Computed values

## bismuth platinate in Fd-3m
HSE06 with spin-orbit coupling results
minimum direct gap minus fundamental gap from HSE06 with spin-orbit coupling: 0.10 eV
spin–orbit lowering of the HSE06 gap E_g: 0.27 eV